Computed values

Q: What does GGA-PBEsol give for the (100) In$_{5}$N$_{2}$P$_{3}$ surface in Imm2, #44 (t$_{film}$ = 5.8 Å)?
A: The theoretical band gap is 0.64 eV.